First-principles data

When the S-doped Cu Σ5(210) GB (tight-site substitution) is calculated with r²SCAN (on a learned potential's structure, mesh ang: 32), the segregation energy normalized by the number of defects is -1.22 eV and the grain boundary energy is -0.367 J/m^2.
We ran PET-MAD (a learned potential) on a Σ13(320) grain boundary in Mo with S in hole 1 and S in hole 2 and found that its segregation energy normalized by the number of defects is -2.52 eV and its grain boundary excess volume is 0.691 Å.
When a (11-21) grain boundary in Ru with interstitial C at site 2 is calculated with PET-MAD (a learned potential), the segregation energy normalized by the number of defects is -0.262 eV and the grain boundary excess volume is 0.308 Å.